Computed values

Co$_{5}$RhRu$_{2}$ [P3m1], Ni-on-Co substitution (next to 12 Co), Ni doping level: 5%
functional: PBEsol
remark: doubtful
mean density of states in a window of roughly ±0.4 eV centred on E$_{F}$: 1.104 states/eV per atom
degree of spin polarisation around E$_{F}$: -13.12 %
total magnetization of the cell: 22.03 Bohr magnetons
max. atomic spin moment m$_{s}$: 1.797 Bohr magnetons

Co2AuSi4 [R-3m]
functional: HSE06
mean density of states in a window of roughly ±0.4 eV centred on E$_{F}$: 0.310 states/eV per atom

Sc$_{4}$Ge$_{2}$O [I4/mmm]
functional: MACE-MPA-0 (machine-learned potential)
min. optical phonon freq. at Γ (imag. as negative): 103.3 cm⁻¹

Nb$_{6}$CN$_{2}$, (10-10) film, about 9 Å thick, orientation given in the ordered crystal's axes, with tantalum in place of the outermost niobium
functional: r2SCAN
mean density of states in a window of roughly ±0.2 eV centred on E$_{F}$: 0.624 states/eV per atom

AgCoY$_{2}$(110) slab [P4/mmm], 4.7 Å slab
functional: MACE-MPA-0 (machine-learned potential)
surface formation energy: 0.82 J/m2

In$_{4}$Se$_{3}$S, Cl-on-Se substitution (site 3 of 3) in a sheet, 1/12 substitution
functional: r2SCAN+D3(BJ)
remark: doubtful
substitution energy E$_{sub}$: 0.55 eV

Mo$_{3}$WSe$_{7}$Te [P3m1]
functional: rVV10
calculated largest E$_{g}$ near the Fermi energy: 0.524 eV
calculated highest occupied to lowest unoccupied eigenvalue gap: 0.524 eV

MoCrCN(11$\bar{2}$0) slab [P$\bar{3}$m1], 4.1 Å slab
functional: r2SCAN
nearest-neighbor distance averaged over all atoms: 1.947 Å
extent of the slab's atomic coordinates along the surface normal: 2.707 Å
closest atom–atom distance: 1.850 Å

alpha′-Ag3In [Pm-3m], (311) surface, 7.5 Å film
functional: r2SCAN
work function Φ: 4.27 eV

Mg$_{2}$SeTe [R$\bar{3}$m]
functional: PBEsol+D4
Debye characteristic temperature from elastic data: 338.6 K

KBr$_{3}$(001) slab [P$\bar{1}$], 21.0 Å slab
functional: N12-SX
electron affinity χ: 4.04 eV

CoPS [Pca21]
functional: r2SCAN
electron band mass: 2.22 mₑ

Cu$_{2}$Ti$_{4}$O [Fd$\bar{3}$m]
functional: HSE06
mean density of states in a window of roughly ±0.4 eV centred on E$_{F}$: 0.344 states/eV per atom
degree of spin polarisation around E$_{F}$: -13.83 %
max. atomic spin moment m$_{s}$: 0.481 Bohr magnetons

Pb3SnSeTe3 [R3m]
functional: r2SCAN
lattice constant a: 4.528 Å

Au$_{5}$Ta(110) slab [C2/m], 11.1 Å slab
functional: HSE06
calculated E$_{g}$: 0.00 eV

Al$_{4}$NiIr$_{2}$Ru(110) slab [P4mm], 10.5 Å slab
functional: SOGGA
remark: doubtful: it includes the strain energy of another functional's geometry
surface formation energy: 2.41 J/m2